Computed values

Crystal, Space group, Case, Theory, Remark, Result
AuAl₂, Fm-3m, N bound to the Au vacancy, DFT-r2SCAN, not checked against measurements, log10 of the vacancy concentration per host atom required to trap 50% of the N at 100 °C -33.7; log10 of the vacancy concentration per host atom required to trap 50% of the N at 400 °C -18.7; log10 of the vacancy concentration per host atom required to trap 50% of the N at 800 °C -11.7
a-InGaZnO₄ with OH coverage of 6.9 nm⁻², -, "C atom (in C2H6GaO; bonded to 3 H and C) of the adsorbed product of the step O-GaEt2* + H2O → O-GaEt(OH)* + C2H6 (earlier: GaEt3 binds at O-H and loses Et as C2H6), 0.86 nm⁻² coverage", r2SCAN ΔSCF on r2SCAN+rVV10 geometries, "not checked against measurements; one small patch, and a learned potential made the glass; the surface is metastable, as it has a lower form; the product may have lower forms", C 1s core-level shift with respect to C bound to 3 H and one C in gas-phase triethylgallium -0.22 eV; initial-state part of the C 1s shift (relative to C bonded to 3 H and C in gaseous GaEt3) 0.47 eV; final-state (screening) part of the C 1s shift (relative to C bonded to 3 H and C in gaseous GaEt3) -0.69 eV